Simulation summary

Ga2O3 (space group R-3), (11-20) surface, 10.2 Å film / DFT (PBE) / calculated band gap: 2.02 eV [experimental value: bulk Ga2O3 (β, C2/m): band gap = 4.6 eV]
fluorite-type ScH<sub>2</sub> (space group Fm-3m), (110) surface, t<sub>film</sub> = 6.7 Å / DFT (LDA) / calculated band gap: 0.00 eV
Cs<sub>2</sub>HgO<sub>2</sub> (space group I4/mmm) / HSE06@PBE / calculated band gap: 3.61 eV
CuSeS (space group Pca2<sub>1</sub>) / WC / calculated band gap: 0.00 eV [experimental value: CuSeS (phase not stated): band gap = 0 eV (a metal, no gap)]